Calculated properties

When Al on Hf's site near the interface of amorphous HfO2 on amorphous InGaZn4O7 (1.0 Å into the amorphous HfO2 from interface 1, at a site bonded to 5 O, Fermi level at the VBM of amorphous InGaZn4O7, against fcc Al and hcp Hf) is calculated with HISS (remark: one site in one model; not converged with the cell's size; a hybrid's energy for a metal is a doubtful reference; not checked against measurements), the formation energy for a defect charge of +1 is 1.44 eV.
When atomic H adsorbed on Si-terminated IrSi(011) (axes b < a < c) precovered with 5.1 OH per nm² (1.57 nm² cell) is calculated with optB88-vdW//rev-vdW-DF2 (remark: the same calculation in rev-vdW-DF2 missed its lab check on clean surfaces), the ΔEf (vs. H2(g)) is -0.50 eV and the adsorption energy penalty vs. the clean surface (positive = weaker binding) is -0.22 eV.
When CCHCHCHC adsorbate on D0₂₃-type ZrAl3(110), Al termination is calculated with RPBE//rev-vdW-DF2 (remark: the same calculation in rev-vdW-DF2 missed its lab check), the formation energy relative to CH4(g) and H2(g) is 7.76 eV.
When CH3CHI adsorbed on the (0001) face of ruthenium after preadsorption of 1.9 C5H4CH3 groups per nm² (slab cell with a surface area of 1.59 nm²) is calculated with optB88-vdW//rev-vdW-DF2 (remark: the same calculation in rev-vdW-DF2 missed its lab check on clean surfaces; an adsorbed state may be short-lived), the ΔEf (vs. CH4(g), HI(g), H2(g)) is 1.99 eV.